Relaxed structures from a DFT study of these cases:
- interstitial He in WN (Pm-3m)
- a neutral N vacancy in WN (Pm-3m)
- He trapped at a vacancy of N in WN (Pm-3m)
- a neutral W vacancy in WN (Pm-3m)
- He trapped at a vacancy of W in WN (Pm-3m)
- He migration by the interstitial mechanism in WN (Pm-3m)

They can include metastable forms, forms that only their symmetry keeps from distorting, and reference structures, such as a clean host or a free molecule. Many lattices were held, and may come from another functional. Learned potentials proposed many of the starting structures, and made any amorphous part.

A supercell (1 He, 48 N and 48 W atoms), relaxed in r2SCAN:
97
Lattice="8.2168 0 8.2168 0 8.2168 8.2168 -8.2168 0 8.2168" pbc="T T T"
W -2.059 2.049 4.107
N 0.001 2.011 4.107
W 2.059 2.049 4.108
He 0.001 4.108 4.108
W -6.136 0 6.162
N -4.108 -0.001 6.164
N 4.109 -0.001 6.164
W 6.137 0 6.162
W 0 2.023 6.166
W -2.033 4.108 6.168
N 0 4.108 6.204
W 2.033 4.108 6.168
N -6.16 -0.001 8.216
N -2.056 -0.001 8.216
N 2.057 -0.001 8.216
N 6.16 -0.001 8.216
N 0 2.049 8.218
W -6.161 2.053 8.216
N -4.108 2.051 8.216
W -2.055 2.052 8.216
W 2.055 2.053 8.216
N 4.109 2.051 8.216
W 6.162 2.053 8.215
N -2.058 4.108 8.219
N 2.059 4.108 8.219
W -2.054 6.163 8.216
N 0 6.167 8.218
W 2.055 6.163 8.216
N -4.108 -0.001 10.268
W -2.029 0 10.27
N 0 0.002 10.267
W 2.03 0 10.27
N 4.109 -0.001 10.268
W -4.108 2.028 10.27
W 4.108 2.029 10.27
W 0 2.079 10.27
W -6.133 4.108 10.266
N -4.106 4.108 10.267
W -2.078 4.108 10.27
N 0 4.108 10.269
W 2.079 4.108 10.271
N 4.106 4.108 10.267
W 6.134 4.108 10.266
W 0 6.137 10.271
W -2.029 8.216 10.27
N 0 8.214 10.266
W 2.03 8.216 10.27
N -2.058 0.002 12.324
N 2.059 0.002 12.324
N -4.105 2.05 12.325
N 4.106 2.05 12.325
W -2.053 2.054 12.325
N 0 2.052 12.324
W 2.054 2.054 12.324
N -6.12 4.108 12.325
N -2.056 4.108 12.325
N 2.056 4.108 12.325
N 6.12 4.108 12.325
W -6.157 6.167 12.324
N -4.106 6.166 12.325
W -2.054 6.161 12.324
N 0 6.164 12.324
W 2.054 6.162 12.324
N 4.106 6.166 12.325
W 6.158 6.167 12.324
N -2.058 8.214 12.324
N 2.059 8.214 12.324
N 0 0.002 14.382
W 0 2.028 14.378
W -4.107 2.079 14.379
W 4.108 2.08 14.379
N -4.106 4.108 14.382
W -2.027 4.108 14.379
N 0 4.108 14.38
W 2.028 4.108 14.378
N 4.106 4.108 14.382
W -4.108 6.136 14.379
W 4.108 6.136 14.379
W 0 6.188 14.378
W -2.08 8.216 14.378
N 0 8.214 14.382
W 2.081 8.216 14.379
N 0 2.049 16.43
N -2.058 4.108 16.43
N 2.059 4.108 16.43
N -4.108 6.164 16.433
W -2.055 6.163 16.432
N 0 6.167 16.43
W 2.055 6.162 16.432
N 4.109 6.164 16.433
N 0 4.108 18.445
W 0 2.074 18.481
W 0 6.142 18.481
W -4.108 6.187 18.487
W 4.109 6.187 18.487
N 0 6.205 20.54
W 0 6.192 22.599

A supercell (1 He, 48 N and 48 W atoms), relaxed in r2SCAN:
97
Lattice="8.2168 0 8.2168 0 8.2168 8.2168 -8.2168 0 8.2168" pbc="T T T"
N 2.049 0.019 4.091
W -2.071 2.049 4.119
N -0.027 2.056 4.114
W 1.98 2.113 4.268
W 0.001 2.02 6.177
W -2.018 4.117 6.165
N -0.003 4.112 6.174
W 2.019 4.104 6.17
N -6.165 0.001 8.205
W 6.149 2.047 8.22
N -4.108 2.057 8.203
W -2.054 2.053 8.216
N -0.001 2.05 8.221
W 2.058 2.051 8.225
N 4.108 2.052 8.213
N -2.048 4.109 8.215
N 2.056 4.109 8.218
N -0.002 6.153 8.215
W 2.056 6.162 8.222
W -3.93 2.067 10.241
W 1.959 8.053 10.236
N -4.118 0.013 10.265
N 4.101 0.003 10.274
W 4.109 2.026 10.271
W 0.014 2.083 10.276
N -4.108 4.128 10.271
W -2.085 4.111 10.269
N -0.002 4.104 10.275
W 2.084 4.096 10.276
N 4.107 4.111 10.274
W 6.122 4.107 10.276
W -0.001 6.123 10.271
W -2.038 8.209 10.275
N -0.03 8.205 10.268
He -5.675 1.614 10.635
N 2.055 0.005 12.324
N -4.127 2.06 12.313
W -2.065 2.055 12.333
N -0.008 2.051 12.332
W 2.043 2.06 12.328
N 4.1 2.053 12.324
N -6.164 4.13 12.329
N -2.048 4.109 12.328
N 2.055 4.115 12.33
N 6.164 4.104 12.326
W -6.158 6.178 12.34
N -4.107 6.162 12.327
W -2.051 6.159 12.337
N -0.001 6.155 12.329
W 2.055 6.175 12.331
N 4.11 6.161 12.325
W 6.167 6.157 12.324
N -2.055 8.214 12.327
W 0.006 2.016 14.383
W -4.099 2.09 14.368
W 4.118 2.083 14.373
N -4.103 4.107 14.386
W -2.012 4.112 14.384
N 0.004 4.106 14.385
W 2.027 4.101 14.377
N 4.112 4.105 14.379
W -4.103 6.122 14.382
W 4.109 6.124 14.378
W -0.004 6.192 14.383
W -6.122 8.206 14.372
N -4.107 8.214 14.38
W -2.083 8.207 14.381
N 0 8.213 14.388
W 2.09 8.208 14.37
N 4.109 8.214 14.379
W 6.132 8.215 14.38
N -0.006 2.049 16.438
W 2.034 2.073 16.384
N -2.05 4.102 16.438
N 2.06 4.112 16.434
N -4.104 6.156 16.433
W -2.046 6.154 16.434
N 0.005 6.156 16.437
W 2.06 6.17 16.437
N 4.11 6.161 16.434
W 6.164 6.16 16.424
N -2.047 8.211 16.432
N 2.057 8.215 16.429
N 6.161 8.214 16.435
W -0.016 2.088 18.48
N 0.001 4.102 18.492
W 2.081 4.137 18.479
W 0.007 6.123 18.492
W -4.095 6.205 18.485
W 4.121 6.201 18.492
W -2.033 8.206 18.485
N -0.005 8.211 18.491
W 2.01 8.215 18.484
N 0.003 6.16 20.544
N -2.051 8.213 20.544
W -0.009 6.196 22.598
N 0.002 8.215 22.598

A supercell (1 He, 48 N and 48 W atoms), relaxed in r2SCAN:
97
Lattice="8.2168 0 8.2168 0 8.2168 8.2168 -8.2168 0 8.2168" pbc="T T T"
N -2.057 0.002 4.107
N 2.045 0.005 4.105
N -0.037 2.055 4.107
W 1.966 2.063 4.217
N -4.105 0 6.161
N 4.111 0 6.162
W 0.005 2.037 6.163
W -4.099 2.074 6.174
W -2.023 4.115 6.163
N 0.002 4.112 6.165
W 2.045 4.112 6.166
N -6.172 0.006 8.22
N 2.053 0 8.214
N 6.16 0.002 8.217
N -4.131 2.055 8.227
W -2.071 2.056 8.194
N -0.014 2.054 8.213
W 2.038 2.055 8.221
N 4.091 2.055 8.212
W 6.127 2.054 8.21
N -2.047 4.113 8.213
N 2.052 4.112 8.214
W -2.048 6.162 8.21
N 0 6.16 8.215
N -4.13 0.011 10.27
W 2.011 0.007 10.27
He -5.549 1.966 10.261
W -3.828 2.046 10.27
W 4.114 2.039 10.27
W -8.196 2.071 10.271
W 0.023 2.07 10.27
N -4.134 4.104 10.27
W -2.091 4.133 10.27
N -0.016 4.108 10.27
W 2.046 4.099 10.27
N 4.091 4.112 10.27
W 6.115 4.115 10.27
W 0.01 6.142 10.271
W -4.096 6.173 10.27
W 1.952 8.105 10.272
N -0.039 8.213 10.27
N 2.053 0 12.326
N -4.131 2.055 12.314
W -2.072 2.056 12.346
N -0.014 2.054 12.327
W 2.039 2.055 12.319
N 4.091 2.055 12.328
W 6.126 2.054 12.33
N -6.171 4.111 12.324
N -2.047 4.113 12.327
N 2.052 4.112 12.326
N 6.162 4.107 12.323
W -6.157 6.169 12.329
N -4.108 6.164 12.325
W -2.048 6.162 12.33
N 0 6.16 12.326
W 2.06 6.163 12.328
N 4.11 6.162 12.325
W 0.006 2.037 14.376
W -4.099 2.074 14.367
N -4.104 4.109 14.38
W -2.023 4.115 14.378
N 0.002 4.112 14.375
W 2.045 4.111 14.375
N 4.113 4.109 14.377
W -4.115 6.144 14.38
W 4.102 6.144 14.378
W -0.014 6.182 14.378
W -6.134 8.212 14.375
W -2.061 8.213 14.38
N 0.002 8.216 14.381
W 2.084 8.212 14.382
W 6.156 8.212 14.377
W 1.964 2.063 16.321
N -0.038 2.055 16.433
N -2.054 4.107 16.434
N 2.045 4.111 16.433
W -6.157 6.164 16.429
N -4.107 6.162 16.433
W -2.047 6.162 16.429
N 0.001 6.165 16.432
W 2.06 6.169 16.427
N 4.109 6.164 16.432
N -2.047 8.213 16.429
N -0.029 4.107 18.487
W 2 4.197 18.488
W 0.013 6.146 18.487
W -4.095 6.19 18.487
W -2.063 8.196 18.487
N -0.016 8.215 18.487
N 4.09 8.215 18.487
W 6.145 8.213 18.487
W -2.048 6.162 20.545
N 0.001 6.165 20.542
N -2.047 8.213 20.544
W -0.014 6.182 22.595
N 0.002 8.216 22.592

A supercell (1 He, 47 N and 48 W atoms), relaxed in r2SCAN:
96
Lattice="8.2168 0 8.2168 0 8.2168 8.2168 -8.2168 0 8.2168" pbc="T T T"
He 0 -0.001 3.996
N -2.097 -0.001 4.103
N 2.095 -0.001 4.103
N 0 2.096 4.103
W -6.16 0 6.161
N -4.112 -0.001 6.168
N 0 -0.001 6.177
W 2.063 0 6.166
N 4.111 -0.001 6.168
W 0.001 2.058 6.169
W -2.054 4.11 6.167
N 0 4.11 6.169
W 2.054 4.108 6.164
W -0.002 6.161 6.165
N -6.172 -0.001 8.228
N -2.056 -0.001 8.22
N 2.056 -0.001 8.22
N 6.171 -0.001 8.228
W -6.165 2.05 8.243
W -2.054 2.048 8.212
W 6.165 2.048 8.245
N -4.111 2.053 8.219
N 0 2.054 8.22
W 2.053 2.051 8.21
N 4.11 2.053 8.219
N -2.055 4.109 8.219
N 2.054 4.109 8.219
W -2.054 6.168 8.243
N 0 6.171 8.228
W 2.054 6.165 8.245
N -4.093 -0.001 10.271
W -2.044 0 10.276
N 0 -0.001 10.272
N 4.093 -0.001 10.271
W 6.076 0.001 10.265
W -0.002 2.039 10.272
W -4.119 2.067 10.274
W 4.12 2.067 10.274
W -6.151 4.099 10.273
N -4.109 4.108 10.271
W -2.065 4.117 10.27
N 0 4.091 10.27
W 2.065 4.119 10.272
N 4.108 4.108 10.271
W 6.151 4.097 10.27
W -4.098 6.149 10.277
W 0 6.075 10.259
W 4.096 6.148 10.277
N -2.054 -0.001 12.327
N 2.053 -0.001 12.326
W -6.167 2.051 12.3
N -4.108 2.057 12.327
W -2.052 2.054 12.333
N 0 2.053 12.326
W 2.052 2.052 12.335
N 4.107 2.057 12.327
W 6.167 2.054 12.299
N -6.16 4.109 12.327
N -2.057 4.107 12.327
N 2.056 4.107 12.327
N 6.16 4.109 12.327
N 0 6.119 12.32
W -6.168 6.163 12.333
N -4.109 6.158 12.327
W -2.048 6.162 12.3
W 2.047 6.164 12.298
N 4.109 6.158 12.327
W 6.167 6.16 12.335
N -0.001 -0.001 14.389
W -4.109 2.057 14.379
W 0.001 2.054 14.379
W 4.106 2.057 14.379
N -4.109 4.108 14.383
W -2.054 4.108 14.383
N 0 4.105 14.386
W 2.054 4.106 14.381
N 4.108 4.108 14.384
W -4.109 6.158 14.377
W -0.001 6.157 14.388
W 4.11 6.158 14.377
W -2.064 8.215 14.381
W 6.159 8.215 14.376
N 0 2.045 16.444
N -2.055 4.106 16.436
N 2.054 4.106 16.436
N -4.111 6.162 16.436
W -2.056 6.167 16.426
N 0 6.162 16.437
W 2.056 6.165 16.428
N 4.11 6.162 16.436
W -0.001 2.141 18.478
N 0 4.124 18.486
W 0.001 6.176 18.486
W -6.076 8.215 18.48
W 2.043 8.215 18.49
N 0 6.162 20.543

A supercell (1 He, 48 N and 47 W atoms), relaxed in r2SCAN:
96
Lattice="8.2168 0 8.2168 0 8.2168 8.2168 -8.2168 0 8.2168" pbc="T T T"
W -0.049 1.96 2.055
W -2.048 2.048 4.101
N 0 2.027 4.111
W 2.054 1.966 4.167
W -2.055 -0.001 6.164
W 6.161 -0.001 6.164
W 0.007 2.049 6.162
W -4.115 2.051 6.165
W 4.101 2.051 6.162
W -2.053 4.107 6.163
N -0.003 4.107 6.163
W 2.053 4.108 6.163
W -6.163 1.967 8.16
N -4.109 2.028 8.216
W -2.061 2.049 8.226
W 6.169 2.049 8.226
N -0.001 2.075 8.219
W 2.054 2.09 8.228
N 4.108 2.075 8.219
N -2.054 4.107 8.216
N 2.054 4.13 8.219
W -2.047 6.165 8.227
N 0 6.187 8.216
He -6.163 0.004 10.272
W -4.06 1.959 10.272
W 0.014 2.091 10.272
W 4.093 2.092 10.272
W -6.163 4.027 10.273
N -4.111 4.083 10.272
W -2.054 4.108 10.272
N 0.002 4.131 10.272
N 4.106 4.131 10.272
W 6.163 4.108 10.272
W 2.054 4.187 10.273
W -4.122 6.123 10.271
W -0.049 6.256 10.273
N -0.086 8.216 10.272
N -4.109 2.028 12.327
W -2.061 2.048 12.317
N -0.001 2.074 12.325
W 2.054 2.088 12.315
N 4.108 2.074 12.325
N -6.163 4.085 12.325
N -2.055 4.107 12.327
N 2.054 4.13 12.325
N 6.162 4.107 12.327
W -6.162 6.127 12.317
N -4.108 6.14 12.325
W -2.049 6.166 12.316
N 0 6.187 12.327
N 4.108 6.187 12.328
N -2.083 8.216 12.331
W 2.055 6.249 12.384
N 2.054 8.216 12.422
N -4.103 8.216 14.35
W 0.006 2.049 14.382
N -4.106 4.107 14.38
W -2.054 4.107 14.38
N -0.003 4.107 14.38
W 2.053 4.107 14.38
N 4.111 4.107 14.38
W -8.209 6.166 14.381
W -4.117 6.164 14.383
W 0.008 6.165 14.378
W 4.1 6.164 14.38
N -0.006 8.216 14.411
N 4.114 8.216 14.412
W 2.055 8.215 14.458
N -6.163 8.216 16.338
N 0 2.028 16.433
N -2.054 4.107 16.433
N 2.054 4.085 16.435
N -0.001 6.14 16.436
W 2.053 6.125 16.444
N 4.108 6.14 16.435
W -6.164 6.248 16.377
N -4.109 6.187 16.433
W -2.06 6.165 16.444
N -2.026 8.216 16.429
N 6.134 8.216 16.429
N 2.054 8.216 16.468
N 0.002 4.083 18.489
W 0.013 6.124 18.49
W -4.06 6.256 18.488
N -4.023 8.216 18.488
W -1.98 8.215 18.488
N 0.031 8.216 18.488
W 2.054 8.216 18.488
N 4.077 8.216 18.488
W 6.087 8.216 18.488
N 0 6.141 20.542
W -2.062 6.166 20.533
N -2.026 8.216 20.548
N 2.054 8.216 20.509
W 2.055 8.216 22.521
N -0.006 8.216 22.566

A supercell (1 He, 48 N and 47 W atoms), relaxed in r2SCAN:
96
Lattice="8.2168 0 8.2168 0 8.2168 8.2168 -8.2168 0 8.2168" pbc="T T T"
N -0.025 0 2.054
W -0.033 1.95 2.054
N -2.071 0 4.11
W -2.044 2.05 4.097
N 0.003 2.032 4.109
N 2.055 0 4.151
W 2.055 1.958 4.154
N -4.104 -0.001 6.101
W -2.048 -0.001 6.159
N -0.001 0 6.185
W 2.055 0 6.228
N 4.113 0 6.188
W 6.164 -0.001 6.162
W 0.011 2.052 6.16
W 4.101 2.05 6.161
W -2.053 4.108 6.162
N -0.002 4.108 6.16
W 2.054 4.106 6.161
N -6.208 -0.001 8.166
He -4.106 0 8.213
N -1.995 -0.001 8.214
N 2.054 -0.001 8.24
N 6.142 -0.001 8.214
W -6.17 1.968 8.167
W 6.171 2.049 8.228
N -4.113 2.078 8.22
W -2.06 2.056 8.229
N 0.001 2.075 8.217
W 2.055 2.089 8.226
N 4.11 2.074 8.218
N -2.05 4.111 8.216
N 2.051 4.127 8.217
W -2.046 6.167 8.228
N -0.003 6.179 8.214
N -4.073 0 10.317
W -1.993 0 10.273
N 0.024 0 10.274
W 2.057 -0.001 10.271
N 4.09 0 10.272
W 6.103 0 10.27
W -4.069 1.96 10.28
W 0.015 2.089 10.27
W 4.096 2.092 10.272
W -6.164 4.041 10.273
N -4.109 4.087 10.275
W -2.051 4.109 10.272
N 0.003 4.131 10.272
N 4.107 4.129 10.275
W 6.166 4.106 10.272
W 2.053 4.175 10.273
W -4.121 6.124 10.271
W -0.033 6.266 10.271
N -2.027 0 12.332
N 2.051 -0.001 12.298
N -4.107 2.037 12.331
W -2.059 2.05 12.316
N 0 2.074 12.324
W 2.055 2.088 12.315
N 4.111 2.076 12.324
N -6.163 4.086 12.325
N -2.051 4.108 12.327
N 2.054 4.13 12.325
N 6.166 4.108 12.327
W -6.162 6.127 12.315
N -4.105 6.14 12.324
W -2.044 6.166 12.314
N 0.003 6.184 12.326
N 4.109 6.179 12.331
W 2.055 6.258 12.371
N -0.007 0 14.35
W 2.052 0 14.315
W 0.009 2.052 14.381
W 4.1 2.056 14.379
N -4.105 4.106 14.376
W -2.053 4.108 14.379
N -0.002 4.108 14.377
W 2.054 4.109 14.378
N 4.112 4.11 14.377
W -8.208 6.164 14.38
W -4.117 6.159 14.379
W 0.011 6.164 14.376
W 4.1 6.166 14.377
N -0.003 2.037 16.431
N -2.05 4.105 16.433
N 2.051 4.089 16.434
N -4.113 6.138 16.437
N 0 6.141 16.433
W 2.055 6.127 16.443
N 4.11 6.142 16.435
W -6.17 6.248 16.383
W -2.06 6.16 16.445
N 0.003 4.085 18.489
W 0.015 6.127 18.487
W -4.069 6.256 18.497
N 0 6.142 20.541
W -2.06 6.166 20.533
